Calculated properties

PW6B95-D3(BJ) on a saddle from the learned potential OrbMol-v2 gives the gas-phase ligand exchange Ir(acac)(cod) + SiH(CH3)3 → IrH(cod) + Si(CH3)3(OC(CH3)(CHC(CH3)(O))) (acac: acetylacetonate, cod: 1,5-cyclooctadiene) (remark: not checked against measurements; DFT didn't confirm this saddle) a zero-point-exclusive TS energy relative to the reactants at infinite separation (S = 0 path, elementary step 1 of 2) of -1.5 kJ mol⁻¹.